Calculated properties

vacancy-ordered double perovskite Rb₂TiCl₆ by SevenNet-0 (machine-learned potential) => longitudinal wave velocity of the polycrystalline aggregate 2.340 km/s, transverse sound velocity vt of the polycrystalline aggregate 1.135 km/s, θD^el 122.4 K
Sc₃BSn (space group Pm3̄m), constrained to the Sc₃BPb lattice by DFT-PBEsol => longitudinal wave velocity of the polycrystalline aggregate 6.335 km/s, transverse sound velocity vt of the polycrystalline aggregate 3.998 km/s, θD^el 483.7 K
L12 Ag₃Au (space group Pm3̄m), constrained to the Ag₃In lattice by PET-OMAD-S (machine-learned potential) => longitudinal wave velocity of the polycrystalline aggregate 3.266 km/s, transverse sound velocity vt of the polycrystalline aggregate 1.606 km/s, θD^el 205.8 K
TaCo2Sn (space group Fm-3m) by DFT (r2SCAN) (remark: doubtful: the cell is unstable against strain in DFT) => longitudinal wave velocity of the polycrystalline aggregate 5.260 km/s, transverse sound velocity vt of the polycrystalline aggregate 2.830 km/s, θD^el 385.2 K
L12 Zr₃Al by MACE-MPA-0 (machine-learned potential) => longitudinal wave velocity of the polycrystalline aggregate 5.472 km/s, transverse sound velocity vt of the polycrystalline aggregate 2.856 km/s, θD^el 344.9 K
Zn4SeS3 (space group P-43m) by PET-OMat-S (machine-learned potential) => longitudinal wave velocity of the polycrystalline aggregate 5.024 km/s, transverse sound velocity vt of the polycrystalline aggregate 2.741 km/s, θD^el 329.8 K
Co₂ZrV₂ (space group I4/mmm) by DFT-PBEsol => longitudinal wave velocity of the polycrystalline aggregate 5.683 km/s, transverse sound velocity vt of the polycrystalline aggregate 2.496 km/s, θD^el 346.0 K
Cd2Ru2O7 (space group Fd-3m) by SevenNet-l3i5 (machine-learned potential) => longitudinal wave velocity of the polycrystalline aggregate 6.244 km/s, transverse sound velocity vt of the polycrystalline aggregate 3.108 km/s, θD^el 450.3 K